orthorhombic K4Ag2SbBi (space group No. 38) was studied in r2SCAN+rVV10, where its conduction-band effective mass equals 0.25 m₀.
A sheet of W2S3Te (space group Pmc21) (1 layer) was studied in PBE+D3(BJ) (remark: doubtful), where its conduction-band effective mass equals 0.50 m₀.
Within revTPSS, monoclinic Y2TaNbO8 (space group No. 5) is found to have a conduction-band effective mass of 3.34 m₀.
Within WC, monoclinic Zn2SnSiN4 (space group No. 7) is found to have a conduction-band effective mass of 0.18 m₀.
Within GGA-PBE, monoclinic HfPt2Se6 (space group No. 12) (remark: doubtful: the gap is so narrow that the bands may be inverted) is found to have a conduction-band effective mass of 0.31 m₀.
Within GGA-PBE, monoclinic PbCdTeSO6 (space group No. 6) is found to have a conduction-band effective mass of 1.07 m₀.
Within r²SCAN, rhombohedral AlInO3 (space group No. 161) is found to have a conduction-band effective mass of 0.31 m₀.
A two-dimensional (2D) nanosheet of rhombohedral GeSb2S2Te2 (space group No. 160) (1-layer) was studied in rev-vdW-DF2 (remark: doubtful), where its conduction-band effective mass equals 0.14 m₀.